First-principles data

Ti3Co4Be7Si (titanium cobalt beryllium silicide) in Fm-3m, No. 225, (331) slab, no spin
functional: r²SCAN
surface energy: 2.81 J/m2

RaHf3V8O24 (radium hafnium vanadium oxide) in P-1, No. 2
functional: HSE06
calculated band gap: 2.57 eV

Ta8Ni33Te8 (tantalum nickel telluride) in P4mm, No. 99
functional: r²SCAN
volume: 14.7 Å³/atom

ordered Y5GaTe0.5S3.5 in Pm, No. 6
functional: PBEsol
net magnetic moment: 0.00 μB/atom